Simulation summary

With PBE0-D3(BJ)//ωB97X-D3(BJ), we obtain for the gas-phase dissociative ionization e⁻ + Sn(iPr)(NMe2)3 → Sn(iPr)(NMe2)2⁺ + NMe2 + 2 e⁻ (remark: not checked against measurements) a thermochemical threshold at 0 K of 8.29 eV. Calculations on SiCl4 adsorbate on a clean TiN(100) substrate (molecular adsorption, coverage 0.86 nm⁻²) with r²SCAN+rVV10 (remark: at best metastable, as a reacted form is lower in r2SCAN+rVV10) yield a Bader charge on the adsorbate (net, positive for electron loss) of -0.15 e and a work function shift upon adsorption of 0.86 eV. Calculations on AlH2Cl adsorbed on Ir(111) with rev-vdW-DF2 (remark: a bond is so stretched that an adsorbate may be little more than its pieces) yield a minimum adsorbate–surface Al–Ir distance of 2.45 Å, a minimum adsorbate–surface H–Ir distance of 1.62 Å and an intra-adsorbate Al–Cl bond length of 2.09 Å. Calculations on anatase TiO2 ((001) film at +1% biaxial strain, space group I41/amd, the ideal anatase cell's axes a ≤ b) with PBEsol on r²SCAN+rVV10 geometries (remark: this method missed its lab check) yield a clamped-ion permittivity ε∞,a of 6.89, a high-frequency relative permittivity ε∞ in the b direction of 6.89 and an ε^∞_cc of 6.36.